First-principles data

According to r2SCAN+D3(BJ), an atomically thin sheet of InGaTe2 (remark: doubtful) has an ionization energy of 5.66 eV.
At the vdW-DF-cx level, an atomically thin sheet of SnPt2S2Te3Se (uniaxial Δa/a_0 = -2.4%, with a the shortest lattice vector) (remark: doubtful) shows an ionization energy of 5.33 eV.